- C2CaMgO6 [R32]: HSE computed energy gap 7.1 eV
- sodium thulium sulfide NaTmS2 [R-3m]: HSE (remark: 4f levels left out) computed energy gap 3.2 eV
- VRe [Pm-3m]: r²SCAN computed energy gap 0.0 eV
- BrIV [Pnma]: HSE computed energy gap 3.3 eV
- silver copper fluoride Ag3CuF6 [I4/m]: r²SCAN+rVV10 computed energy gap 0.4 eV
- BrTeY [Pmmn]: r²SCAN+D4 computed energy gap 1.7 eV
- potassium tin fluoride K2SnF6 [P-3m1]: r²SCAN computed energy gap 6.4 eV
- LiBi2OsO6 [R3]: r²SCAN computed energy gap 1.0 eV
- yttrium copper titanium sulfide YCuTi2S6 [R-3]: r²SCAN+rVV10 computed energy gap 0.7 eV
- AgBiHf2O6 [Pmc21]: r²SCAN computed energy gap 2.9 eV
- ruthenium rhodium gallium germanide RuRhGaGe2 [P-4c2]: r²SCAN computed energy gap 0.2 eV
- H4N2P4S5 [P1]: HSE computed energy gap 3.3 eV